{"compound": "Ca2YAgS4", "space_group": "P2/m, monoclinic", "method": "DFT-r2SCAN", "RMS atomic displacement (Y, a axis, 298 K) [angstrom]": 0.085, "Y rms displacement from equilibrium along b, ⟨u_b²⟩^(1/2), at 298 K [angstrom]": 0.083, "r.m.s. amplitude of thermal vibration of Y along the c-axis at T = 298 K [angstrom]": 0.099, "RMS atomic displacement (S, a axis, 298 K) [angstrom]": 0.092, "S rms displacement from equilibrium along b, ⟨u_b²⟩^(1/2), at 298 K [angstrom]": 0.093, "r.m.s. amplitude of thermal vibration of S along the c-axis at T = 298 K [angstrom]": 0.093}